First-principles data

Q: What does DFT (PBE) give for CoCuAl<sub>2</sub> (Cmme)?
A: The formation enthalpy is -0.4 eV/atom.

Q: What does PET-OMAD-S (machine-learned potential) give for AgTePS (Cc)?
A: The formation enthalpy is 0.0 eV/atom.

Q: What does DFT (PBE) give for Co<sub>4</sub>MnW<sub>3</sub>P<sub>4</sub> (Pm)?
A: The formation enthalpy is -0.5 eV/atom.

Q: What does DFT (PBEsol) give for YAgSi (P-62m)?
A: The formation enthalpy is -0.7 eV/atom.

Task: estimate the DFT (PBE) result for LaTiSi<sub>2</sub> (Pmn2<sub>1</sub>) (remark: doubtful: it includes the strain energy of another functional's geometry).
Answer: formation enthalpy -0.6 eV/atom

Q: What does PET-MAD-S 1.6 (machine-learned potential) give for anduoite (RuAs<sub>2</sub>)?
A: The formation enthalpy is -0.4 eV/atom.

Q: What does PBE+D3(BJ) give for a two-dimensional (2D) nanosheet of SnSSe (Cm) (1-layer-thick film)?
A: The formation enthalpy is -0.4 eV/atom.

Task: estimate the MACE-MPA-0+D3(BJ) (machine-learned potential) result for a two-dimensional (2D) nanosheet of Li<sub>3</sub>AuH<sub>4</sub>O<sub>4</sub> (Cm) (1-layer-thick film).
Answer: formation enthalpy -1.3 eV/atom

Task: estimate the DFT (PBE) result for hexagonal GeO<sub>2</sub>.
Answer: formation enthalpy -1.6 eV/atom
As measured, it has a formation enthalpy of -555 kJ/mol (β, trigonal).

Task: estimate the revPBE+D3(BJ) result for SrCa<sub>2</sub>Ga<sub>3</sub>Ge<sub>3</sub>H<sub>3</sub> (R3).
Answer: formation enthalpy -0.5 eV/atom

Q: What does DFT (PBEsol) give for Ge<sub>3</sub>Si<sub>3</sub>N<sub>8</sub> (Cc) (remark: doubtful)?
A: The formation enthalpy is -0.7 eV/atom.

Task: estimate the DFT (PBE) result for TaPO<sub>5</sub> (P4/nmm).
Answer: formation enthalpy -2.6 eV/atom